Zn3BeSi2O8 [R3] was studied in r2SCAN, where its calculated E_gap equals 4.02 eV.
CdZnSb₄ [F222, #22] was studied in r2SCAN+rVV10, where its calculated E_gap equals 0.11 eV.